Computed values

| Formula | System | Functional | Nearest-neighbour distance d<sub>NN</sub> of Fe (neighbour: P), charge 0 [Å] | off-center displacement of Fe (charge state 0) [Å] | Nearest-neighbour distance d<sub>NN</sub> of Fe (neighbour: P), charge -1 [Å] | off-center displacement of Fe (charge state -1) [Å] |
|---|---|---|---|---|---|---|
| zinc-blende indium phosphide | iron incorporated on the indium sublattice | HSE06 | 2.38 | 0.03 | 2.41 | 0.05 |